Calculated properties

At the r2SCAN level, SnS-structured monolayer SnGeSeTe with Ge and Te uppermost and Sn and Se lowermost (optimized from a polar starting geometry) (remark: not checked against measurements) shows an effective charge of a metal atom over its polar displacement of 5.3 e.